{"compound": "Pt3ZnGa2 intermetallic", "space_group": "P4/mmm, No. 123", "method": "MACE-MPA-0 (machine-learned potential)", "lowest zone-centre optic mode frequency (negative when imaginary) [1/cm]": 45.55}